r2SCAN+rVV10 predicts that monoclinic PtBi₃Te [P2₁/m] has a Fermi-level DOS including spin-orbit effects of 0.33 per eV per atom.
DFT-HSE06 gives triclinic K₄UO₅ [P1̄] a calculated Eg^dir of 4.08 eV, a calculated fundamental gap including spin–orbit effects of 3.76 eV and a calculated smallest direct gap including spin–orbit coupling (SOC) of 3.79 eV.
r2SCAN+rVV10 gives triclinic C₁₄H₁₀F₆N₂ [P1̄] a heat of formation of -0.36 eV/atom.
DFT-r2SCAN predicts that orthorhombic Nb₂VRu₅ [Pbam] has an ε′(633 nm) of 19 and an imaginary relative permittivity (2nk) at 633 nm of 38.
r2SCAN+U gives monoclinic Ra₂CeNbO₆ [C2/m] a Bader volume averaged over Ra sites of 26.6 Å³, a Bader volume averaged over Ce sites of 16.9 Å³, a Bader volume averaged over Nb sites of 8.9 Å³ and a Bader volume averaged over O sites of 14.4 Å³.
DFT-r2SCAN gives trigonal Ra₃ZnNb₂O₉ [P3̄m1] a heat of formation of -2.92 eV/atom.
DFT-r2SCAN gives monoclinic Zr₂PdGe₂ [C2/m] an average QTAIM charge of Zr of 1.44 e, an average QTAIM charge of Pd of -0.93 e and an average QTAIM charge of Ge of -0.98 e.
r2SCAN+rVV10 gives triclinic NbS₂Br₂ [P1̄] a conduction-band effective mass at 6° from [11̄0] of 0.71 m0, a conduction-band effective mass at 3° from [110] of 1.8 m0 and an effective electron mass at 5° to the ab-plane normal of 14 m0.
DFT-r2SCAN predicts that monoclinic SnSi(PO₄)₂ [C2/m] has a stiffness coefficient c46 of -16.6 GPa.
r2SCAN+rVV10 gives β-antimony tritelluride a CIE L* of 92, an a* of 0.00, a CIELAB b* (+ yellow, − blue) of -2 and a C* value in CIELAB color space of 2.
DFT-r2SCAN gives tetragonal MnNi₅Si [P4/mmm] a manganese 3d occupation number per atom of 5.6, a centre of gravity of the occupied Mn 3d states with respect to the Fermi energy of -2.64 eV, a nickel 3d occupation number per atom of 8.9, a centre of gravity of the occupied Ni 3d states with respect to the Fermi energy of -1.96 eV, a silicon 3p occupation number per atom of 3.1 and a centre of gravity of the occupied Si 3p states with respect to the Fermi energy of -4.38 eV.
DFT-r2SCAN predicts that orthorhombic YTi₂ [Cmcm] has a principal component of the electric field gradient at the yttrium site of -8.48 ×10²¹ V/m², an asymmetry parameter of the electric field gradient at Y of 0.26, a principal component of the electric field gradient at the titanium site of 2.81 ×10²¹ V/m², an asymmetry parameter of the electric field gradient at Ti of 0.57, a magnitude of the Ti quadrupole coupling constant of 16.8 MHz and a maximum titanium nuclear quadrupole resonance (NQR) frequency of 3.48 MHz.